Calculated properties

Calculations on Ca₃PbS₄ (P4/mmm, tetragonal) (at 4 GPa) with DFT (PBEsol) yield a computed minimum direct band gap of 0.863 eV.
With r2SCAN+rVV10, we obtain for Ni₂PtSe₆ (R3̄, rhombohedral) an average volume per atom of 18.9 Å³ per atom.